DFT results

With HSE06, we obtain for rock salt PbTe a theoretical VBM–CBM gap of 1.2 eV. As measured, PbTe (Fm-3m) has a band gap of 0.31 eV (cubic, 298 K).
Calculations on CaSb$_{2}$Te$_{4}$ [R$\bar{3}$m] (wavelength: 850, thickness: 1500, diameter: 30, bias: 3, gap: HSE06, bands: hse06, electron mobility: 120, hole mobility: 36) with a device simulation on DFT inputs (remark: with an input set by hand) yield a μ$_{n}$ (photodiode) of 120.0 cm²/Vs and a photodiode hole mobility μ$_{h}$ of 36.0 cm²/Vs.